Within HSE, a Ge dangling bond (backed by three Si) with added Cl near the interface of SiO2 on relaxed Si0.75Ge0.25(001) (Si$_{0.75}$Ge$_{0.25}$ side of interface 2, d = 0.6 Å) (remark: one site in one model; the site was built around H, so may be tight; a lower structure may be missing; not checked against measurements) is found to have a defect passivation energy with a reservoir of Cl$_{2}$ molecules and a mid-gap Fermi level in Si$_{0.75}$Ge$_{0.25}$ (negative for an exothermic reaction) of -1.59 eV and a HCl-based passivation reaction energy with 1/2 H$_{2}$ by-product (negative if exothermic), Fermi energy at mid-gap of Si$_{0.75}$Ge$_{0.25}$ of -0.61 eV.